DFT results

formula	case	functional	remark	lg(A/s⁻¹) for the forward reaction of the adsorbed reactant, T = 250 °C	log10 of the surface reaction rate constant relative to the adsorbed state, k in s⁻¹, T = 250 °C
amorphous HfO2 with 6.7 OH per nm²	reaction Hf(NMe2)4 → HfC8H24N4(H)* (in which the surface's O-H bond parts, with what it took from the surface in brackets; Hf(NMe2)4 = tetrakis(dimethylamido)hafnium) at a full inhibitor layer of 1,2-ethanedithiol (bound by ethanedithiol + OH* → C2H5S2* + H2O; 3.3 per nm²), 1.19 nm² cell, gas at 10 Pa	transition-state theory on r2SCAN+rVV10	not checked against measurements; one patch of a glass that a learned potential made; with estimated vibrations	11.3	7.1